{"compound": "Hf4CdC2As", "space_group": "P-6m2", "method": "MACE-MPA-0 (machine-learned potential)", "atomic volume [Å^3/atom]": 17}
{"compound": "Cu3Ni", "space_group": "No. 123", "method": "vdW-DF-cx", "remark": "doubtful: it includes the strain energy of another functional's geometry", "E_form [eV atom⁻¹]": 0.0}